r2SCAN+rVV10 gives AgB2PO6 [C2/c] a second-order elastic constant C44 of 35.1 GPa, a second-order elastic constant C55 of 31.2 GPa, a second-order elastic constant C66 of 18.8 GPa, a second-order elastic constant C15 of 1.7 GPa, a second-order elastic constant C25 of 4.9 GPa and a second-order elastic constant C35 of -21.7 GPa.
DFT (r2SCAN) gives tetragonal Ta3Nb4In [P4/mmm, no. 123] (remark: metallic, and in good metals electrons carry most of the heat) a K/G of 3.36, a longitudinal sound velocity vL of 4.60 km/s, a transverse elastic wave velocity vt of 2.12 km/s, an average sound velocity of 2.39 km/s, a Debye temperature θD of 270 K and a lower limit of lattice thermal conductivity of 0.71 W m-1 K-1.